r2SCAN+rVV10 predicts that MgCdSe2 (R3m) (at 300 K) has a frequency at 50% cumulative lattice thermal conductivity of 37 1/cm and a frequency at 90% cumulative lattice thermal conductivity of 90 1/cm. r²SCAN predicts that LaZrO2N (Pnma) has a centroid of the La-projected phonon DOS of 119 1/cm, a centroid of the Zr-projected phonon DOS of 219 1/cm, a centroid of the O-projected phonon DOS of 376 1/cm and a centroid of the N-projected phonon DOS of 429 1/cm. r²SCAN gives wurtz-stannite CdLi$_{2}$S$_{4}$Sn a main Raman peak position of 333 1/cm, a percentage of the total Raman spectral area in the strongest line of 19, a Raman efficiency dS/dΩ of the most intense line of 380 ×10⁻⁹ per cm per sr, a Raman scattering efficiency dS/dΩ summed over all modes of 2000 ×10⁻⁹ per cm per sr and an average electronic permittivity ε$_{el}$ of 4.58. PBEsol + spin-orbit coupling gives hexagonal HgLaPd (P$\bar{6}$2m) an electron–phonon coupling constant λ of 0.46, a partial λ of the lowest three phonon branches relative to λ$_{tot}$ of 19 %, a superconducting critical temperature T$_{c}$ of 0.43 K, a superconducting critical temperature T$_{c}$ (anisotropic calculation) of 0.45 K, a McMillan T$_{c}$ of 0.49 K and an Allen–Dynes T$_{c}$ of 0.50 K.